a-Si20.8B15.1O64.2 / r2SCAN+rVV10 (remark: a learned potential made the glass) / density 2.081 g/cm³ / Young's modulus 43.6 GPa / mean coordination of the cations 3.58 / mean bond length 1.530 Å / formation energy -2.80 eV/atom
amorphous Ta78Ni22 / DFT-r2SCAN (remark: a learned potential made the glass) / density 15.26 g/cm³ / mean coordination 12.6 / mean bond length 2.892 Å / formation energy 0.0378 eV/atom
a-Zr–Hf–Y–O–N (14.1 at.% Zr, 13.7 at.% Hf, 12.5 at.% Y, 30.5 at.% O and 29.3 at.% N) / r2SCAN+rVV10 (remark: a learned potential made the glass) / density 6.852 g/cm³ / Young's modulus 129 GPa / mean coordination of the cations 5.76 / mean bond length 2.204 Å / formation energy -2.70 eV/atom
amorphous MoAlNi alloy (atomic ratio Mo:Al:Ni = 50:29:21) / DFT-r2SCAN (remark: a learned potential made the glass) / density 7.831 g/cm³ / mean coordination 12.4 / mean bond length 2.749 Å / formation energy -0.0319 eV/atom
a-Al–Si–O–N (24.6 at.% Al, 15.1 at.% Si, 47.1 at.% O and 13.3 at.% N) / r2SCAN+rVV10 (remark: a learned potential made the glass) / density 2.900 g/cm³ / Young's modulus 133 GPa / mean coordination of the cations 4.22 / mean bond length 1.766 Å / formation energy -2.63 eV/atom
a-Si–O–N (41 at.% Si, 13 at.% O and 46 at.% N) / r2SCAN+rVV10 (remark: a learned potential made the glass) / density 2.905 g/cm³ / Young's modulus 210 GPa / mean coordination of the cations 4.01 / mean bond length 1.724 Å / formation energy -1.40 eV/atom
amorphous Al70Mg24La6 oxide / r2SCAN+rVV10 (remark: a learned potential made the glass) / density 3.381 g/cm³ / Young's modulus 145 GPa / mean coordination of the cations 4.72 / mean bond length 1.920 Å / formation energy -3.20 eV/atom
amorphous Zn54Si30Ga16 oxide / r2SCAN+rVV10 (remark: a learned potential made the glass) / density 4.350 g/cm³ / Young's modulus 85.6 GPa / mean coordination of the cations 4.23 / mean bond length 1.872 Å / formation energy -2.17 eV/atom
amorphous FeCoB alloy (atomic ratio Fe:Co:B = 39:31:30) / DFT-r2SCAN (remark: a learned potential made the glass) / density 7.531 g/cm³ / mean coordination 12.0 / mean bond length 2.384 Å / formation energy -0.0299 eV/atom
amorphous Sn37Zn37In26 oxide / r2SCAN+rVV10 (remark: a learned potential made the glass) / density 6.446 g/cm³ / Young's modulus 117 GPa / mean coordination of the cations 5.29 / mean bond length 2.071 Å / formation energy -1.72 eV/atom
a-Al14.3Zr14.3Ga6.2Hf1.8O63.2 / r2SCAN+rVV10 (remark: a learned potential made the glass) / density 4.948 g/cm³ / Young's modulus 144 GPa / mean coordination of the cations 5.45 / mean bond length 1.991 Å / formation energy -3.24 eV/atom
a-AsSbS (atomic ratio As:Sb:S = 37:23:40) / r2SCAN+rVV10 (remark: a learned potential made the glass) / density 4.213 g/cm³ / Young's modulus 20.2 GPa / mean coordination 2.63 / mean bond length 2.481 Å / formation energy -0.0520 eV/atom